PtNi2Cu3 (P3m1), (11-20) surface, 7.8 Å film by HSE06 (remark: doubtful) → electron work function 4.27 eV